Calculated properties

With r2SCAN on HSE06 geometries, we obtain for Au_Si in 4H-silicon carbide in #186 (4H polytype, charge 0, spin 3/2, on the hexagonal site of Si, about C3v symmetry, nucleus: C with 3 Si at 1.85 Å and 1 Au at 2.13 Å, 2.13 Å from the atom with the most spin) (remark: in a test radical the isotropic part was over 25% off the all-electron value) a ¹³C isotropic hyperfine parameter a_iso of 22.0 MHz and a ¹³C anisotropic hyperfine parameter b (A∥ = a + 2b) of 10.6 MHz.